compound, symmetry, case, theory, remark, result, lab value
CsCu2Br3, Cmcm, -, PBE+D3(BJ), -, conduction-band effective mass 0.32 m0, -
MgTiO3, P4mm, -, PBE+D3(BJ), doubtful, hole conductivity effective mass (directional harmonic mean) 1.424 m0, -
LiCaBr3, Pm-3m, -, PBEsol, -, hole conductivity effective mass (directional harmonic mean) 1.338 m0, -
Si2GeO6, C222, -0.8% biaxial strain in the (001) plane, PBE0@PBE, -, computed bandgap energy 7.34 eV, -
PbSiGe2, P3m1, -1.5% uniaxial strain along [11-20], PBEsol, -, atomic volume 25.8 A^3/atom, -
Mn2VPb2O8, P21/m, -, r2SCAN, -, maximum spin magnetic moment on a single atom 4.400 Bohr magnetons, -
bcc Fe, -, -, PBE, -, DOS near E_F (about ±0.2 eV) 0.969 states/eV per atom; average v_F 3.948 10⁵ m/s; spin polarisation of the electronic states near the Fermi level 45.91 %; polycrystalline shear modulus in the Voigt-Reuss-Hill approximation 82.26 GPa; Hill Young's modulus E_H 215.3 GPa; elastic tensor component C11 272.9 GPa, "shear modulus 81.6 GPa (bcc), Young's modulus 210 GPa (α, 293 K), C11 226 GPa (α, 298 K)"
CdPbSeTe, P3m1, -, PBE, -, conduction-band effective mass 0.17 m0, -
InAlPSb, Pmm2, +4.5% shear strain between [010] and [100], GW (G0W0@PBE), -, computed smallest valence-to-conduction band gap at the same k-point 0.564 eV, -
PbGe4Si7, Cm, -, LDA, doubtful: it includes the strain energy of another functional's geometry, ΔH_f 0.12 eV/atom, -
PbTiO4, Cmmm, +2.4% biaxial strain in the (001) plane, PBEsol, -, computed smallest valence-to-conduction band gap at the same k-point 0.769 eV, -
GeSn2N4, P21/m, +2% uniaxial strain along [001], AM05, doubtful: the gap is so narrow that the bands may be inverted, hole conductivity effective mass (directional harmonic mean) 3.533 m0, -